* NiCoGeO4 (No. 227), configurationally random alloy: r²SCAN+U alloy mixing energy E_mix 1.6 meV/atom, regular-solution interaction parameter 0.022 eV per shared site, spin magnetisation per atom 0.00 μ_B/atom, crystallographic density D_x 5.93 g/cm3, unit-cell volume increase over the Vegard value 0.0 %
* Co2Mn0.5Ti0.5Sn (No. 225), configurationally random alloy: r²SCAN alloy mixing energy E_mix 1.8 meV/atom, regular-solution interaction parameter 0.029 eV per shared site, spin magnetisation per atom 0.88 μ_B/atom, crystallographic density D_x 8.81 g/cm3, unit-cell volume increase over the Vegard value 0.3 %
* BPAs (50.8% As) (No. 216), configurationally random alloy: r²SCAN alloy mixing energy E_mix 11.5 meV/atom, regular-solution interaction parameter 0.092 eV per shared site, crystallographic density D_x 4.21 g/cm3, unit-cell volume increase over the Vegard value -0.1 %
* HgSeTe (38.1% Te) (No. 154), configurationally random alloy: r²SCAN+rVV10 alloy mixing energy E_mix 9.6 meV/atom, regular-solution interaction parameter 0.081 eV per shared site, crystallographic density D_x 8.83 g/cm3, unit-cell volume increase over the Vegard value 0.7 %
* Ti2.25V0.75B4 (No. 71), configurationally random alloy: r²SCAN alloy mixing energy E_mix -3.5 meV/atom, regular-solution interaction parameter -0.044 eV per shared site, crystallographic density D_x 4.81 g/cm3, unit-cell volume increase over the Vegard value -0.2 %
* (Fe0.625In0.375)2O3 (No. 167), configurationally random alloy: r²SCAN+U alloy mixing energy E_mix 43.2 meV/atom, regular-solution interaction parameter 0.461 eV per shared site, crystallographic density D_x 6.08 g/cm3, unit-cell volume increase over the Vegard value 0.5 %
* InGaN (50% In) (No. 186), configurationally random alloy: r²SCAN alloy mixing energy E_mix 45.7 meV/atom, regular-solution interaction parameter 0.365 eV per shared site, crystallographic density D_x 6.61 g/cm3, unit-cell volume increase over the Vegard value -0.2 %
* CuRh2SSe3 (No. 227), configurationally random alloy: r²SCAN alloy mixing energy E_mix 7.1 meV/atom, regular-solution interaction parameter 0.066 eV per shared site, crystallographic density D_x 6.79 g/cm3, unit-cell volume increase over the Vegard value -0.1 %
* Zr0.875Ce0.125O2 (No. 14), configurationally random alloy: r²SCAN alloy mixing energy E_mix 29.9 meV/atom, regular-solution interaction parameter 0.819 eV per shared site, crystallographic density D_x 5.89 g/cm3, unit-cell volume increase over the Vegard value 1.3 %
* In0.875Rh0.125N (No. 186), configurationally random alloy: r²SCAN alloy mixing energy E_mix 115.3 meV/atom, regular-solution interaction parameter 2.109 eV per shared site, spin magnetisation per atom 0.05 μ_B/atom, crystallographic density D_x 6.92 g/cm3, unit-cell volume increase over the Vegard value 1.2 %
* Mg0.754Sn0.246O (Fm-3m), random alloy: r²SCAN (remark: The cell didn't keep the structure that is given, since its atoms moved up to 1.7 Å from their sites and it was strained by 6%, so its values are those of a distorted form) alloy mixing energy E_mix 98.3 meV/atom, regular-solution interaction parameter 1.060 eV per shared site, crystallographic density D_x 4.32 g/cm3, unit-cell volume increase over the Vegard value 13.9 %
* B0.75Al0.25N (P63/mmc), random alloy: r²SCAN+rVV10 (remark: The cell didn't keep the structure that is given, since its atoms moved up to 1.1 Å from their sites, so its values are those of a distorted form) alloy mixing energy E_mix 213.2 meV/atom, regular-solution interaction parameter 2.274 eV per shared site, crystallographic density D_x 2.58 g/cm3, unit-cell volume increase over the Vegard value -0.7 %